Simulation summary

optB88-vdW//r2SCAN+rVV10 predicts that tricarbonyl(trimethylenemethane)ruthenium adsorbed on a full inhibitor layer of HCOOH (bound by HCOOH + NH2* → CHO2* + NH3; 4.3 per nm²), less one molecule per cell, on amorphous Si3N4 with surface densities of 4.3 NH2 and 4.3 NH per nm² (slab cell with a surface area of 1.16 nm²) (remark: not checked against measurements; one patch of a glass that a learned potential made; the slab has a lower form) has a molecular E_ads, negative for exothermic adsorption of -0.79 eV.
HSE06-D3(BJ)//r2SCAN+rVV10 gives tricarbonyl(trimethylenemethane)ruthenium adsorbed on a full inhibitor layer of acetylacetone (enol) (bound by Hacac + OH* → C5H7O2* + H2O; 2.0 per nm²), less one molecule per cell, on amorphous TiO2 with 4.1 OH per nm² (1.46 nm² cell) (remark: not checked against measurements; one patch of a glass that a learned potential made) a molecular E_ads, negative for exothermic adsorption of -0.88 eV.
rev-vdW-DF2//r2SCAN+rVV10 predicts that tetrakis(dimethylamido)hafnium adsorbed on a full inhibitor layer of butylphosphonic acid (bound by BuPO3H2 → PC4H10O3* + ½ H2; 5.4 per nm²), less one molecule per cell, on bare W(110) (1.48 nm² cell) (remark: not checked against measurements; the reference layer relaxed to a lower form) has a molecular E_ads, negative for exothermic adsorption of -0.61 eV.
optB88-vdW//r2SCAN+rVV10 gives tricarbonyl(trimethylenemethane)ruthenium adsorbed on a full inhibitor layer of bis(dimethylamino)dimethylsilane (bound by SiMe2(NMe2)2 + H* → SiC4H12N* + C2H7N; 1.7 per nm²), less one molecule per cell, on amorphous HfO2 surface with an OH density of 6.7 nm⁻² (slab cell with a surface area of 1.19 nm²) (remark: not checked against measurements; one patch of a glass that a learned potential made) a molecular E_ads, negative for exothermic adsorption of -1.05 eV.